First-principles data

Crystal & Space group & System & Functional & Remark & Result \\
\hline
MnNi$_{6}$ & C2/m, monoclinic & - & PBEsol+DMFT & - & largest paramagnetic-state d-shell local moment at long times 3.175 μ_B; max. instantaneous d moment 3.422 μ_B \\
tungsten diarsenide & Pa$\bar{3}$, cubic & - & PET-MAD-S 1.6 (machine-learned potential) & - & polycrystalline shear modulus in the Voigt-Reuss-Hill approximation 11.85 GPa; E$_{VRH}$ 34.63 GPa; total energy with respect to the C2/m structure 544.1 meV per atom; Poisson's ratio (Hill) 0.462; isotropic aggregate V$_{P}$ 4.226 km s⁻¹; polycrystalline shear wave velocity 1.129 km s⁻¹ \\
C$_{5}$NbSi$_{3}$Ta & P3m1, trigonal & - & PBEsol & - & E$_{form}$ 0.0 eV/atom \\
CaCdMg$_{2}$SeTe$_{3}$ & Fmm2, orthorhombic & - & r2SCAN & - & computed E$_{gap}$ 0.8 eV \\
Zr3In2 & R-3m & - & PET-OMat-S (machine-learned potential) & - & volume per atom 23 Å3/atom \\
Rh$_{7}$Sn$_{3}$ & C2/m, monoclinic & -1.5% uniaxial strain along [010] & WC & - & near-Fermi-level density of states (DOS, window half-width ≈ 0.2 eV) 0.668 states/eV per atom \\
Cd$_{2}$Hg$_{2}$S$_{3}$Se & Pm, monoclinic & - & TASK & - & electron effective mass m* 0.13 m_0 \\
phosphorus(V) chloride & P2$_{1}$/c, monoclinic & - & rVV10 & - & polycrystalline shear modulus in the Voigt-Reuss-Hill approximation 2.30 GPa; E$_{VRH}$ 6.36 GPa; Poisson's ratio (Hill) 0.381 \\
CaO$_{3}$Zn$_{2}$ & Immm, orthorhombic & - & LDA & - & orientationally averaged effective hole mass (harmonic average) 1.101 m_0 \\
Mo$_{2}$Se$_{6}$Ti & P3m1, trigonal & +5.4% shear strain between [1-100] and [11-20] & r2SCAN+D3(BJ) & - & average nearest-neighbor distance ⟨d$_{NN}$⟩ 2.518 Å; shortest Se–neighbor distance in the first coordination shell 2.514 Å; maximum first-shell Se–neighbour separation r$_{max}$ 2.561 Å \\
C$_{28}$H$_{30}$O$_{2}$S$_{2}$ & P$\bar{1}$, triclinic & at 3 GPa & r2SCAN+D3(BJ) & without LO-TO splitting & highest phonon wavenumber at q = 0 (without LO–TO splitting) 3231 cm^-1 \\
Tl2SnCl6 & Fm-3m & -1.5% biaxial strain in the (001) plane & LDA & doubtful & orientationally averaged effective hole mass (harmonic average) 1.210 m_0 \\